{"compound": "Sr3Zr2HfO9", "space_group": "P4/mmm", "method": "mBJ", "remark": "doubtful", "hole conductivity effective mass (directional harmonic mean) [m_e]": 1.536}
{"compound": "F4LaRb", "space_group": "#166", "method": "PBE", "remark": "doubtful", "hole conductivity effective mass (directional harmonic mean) [m_e]": 3.774}
{"compound": "forsterite (Mg2SiO4)", "space_group": "Pnma", "system": "+1.6% uniaxial strain along [100]", "method": "r2SCAN", "hole conductivity effective mass (directional harmonic mean) [m_e]": 2.221, "total energy per atom referenced to zero strain [meV atom⁻¹]": 1.293, "stress along the uniaxial loading direction (positive for tension) [GPa]": 2.793}
{"compound": "scandium(III) telluride (Sc2Te3)", "system": "sheet", "method": "PBE", "hole conductivity effective mass (directional harmonic mean) [m_e]": 0.173}
{"compound": "GaN2Y", "space_group": "#8", "system": "cell parameters taken from InGaN2", "method": "PBEsol", "remark": "doubtful", "hole conductivity effective mass (directional harmonic mean) [m_e]": 3.089}
{"compound": "MoSeTe", "system": "sheet", "method": "r2SCAN+rVV10", "hole conductivity effective mass (directional harmonic mean) [m_e]": 0.681}
{"compound": "ordered In0.5Ga0.5S0.375Se0.625", "space_group": "#156", "method": "r2SCAN+D3(BJ)", "hole conductivity effective mass (directional harmonic mean) [m_e]": 0.302}
{"compound": "ordered Ge0.75Si0.25O2", "space_group": "#5", "system": "+2% axial strain in the [100] direction", "method": "PBE", "remark": "doubtful", "hole conductivity effective mass (directional harmonic mean) [m_e]": 2.916}
{"compound": "platinum diselenide (PtSe2)", "system": "sheet, -0.5% in-plane uniaxial strain perpendicular to the shortest lattice vector", "method": "PBEsol", "hole conductivity effective mass (directional harmonic mean) [m_e]": 3.351, "total energy per atom referenced to zero strain [meV atom⁻¹]": 0.193, "2D uniaxial stress σ (positive in tension) [N/m]": -0.302}
{"compound": "AlKO6Zr2", "space_group": "#38", "method": "r2SCAN", "remark": "doubtful", "hole conductivity effective mass (directional harmonic mean) [m_e]": 2.504}
{"compound": "GaNbO6Pb2", "space_group": "#38", "method": "PBEsol", "hole conductivity effective mass (directional harmonic mean) [m_e]": 0.533}
{"compound": "Ba2O6SnZr", "space_group": "#123", "system": "-3% strain along the [001] axis, no transverse cell relaxation", "method": "PBE", "remark": "doubtful", "hole conductivity effective mass (directional harmonic mean) [m_e]": 1.111}